Calculated properties

Formula  Space group  Theory  Average electron effective mass [m₀]  measured
PdIBr  P21  r²SCAN  0.40  -
GaSeBr  R3m  r²SCAN  0.20  -
NaTl2ScBr6  Fm-3m  r²SCAN  3.08  -
GaTeBr  Pnnm  r2SCAN+rVV10  0.46  -
TiSb12O20  I23  r²SCAN  1.01  -
Y2FeN3  Immm  r²SCAN  0.44  -
ordered Ga0.5Al0.5N  P-4m2  r²SCAN  0.26  -
Mn2Ga2S5  P-3m1  r²SCAN  0.27  -
Lu2Cu2Se3S  P21/m  r2SCAN+D4  0.65  -
SrGa2SnO6  C2/m  r²SCAN  0.37  -
K2RuSnH6  Fm-3m  r²SCAN  0.30  -
galena (lead(II) sulfide)  -  r²SCAN  0.20  electron mass = 0.1 m_e
SbSeI  Pnma  r2SCAN+rVV10  0.33  -
LiScPdSn  F-43m  r2SCAN+rVV10  0.91  -
BaSrIn4P4  P-3m1  r²SCAN  0.47  -
alpha-TeO2  P41212  r²SCAN  1.08  -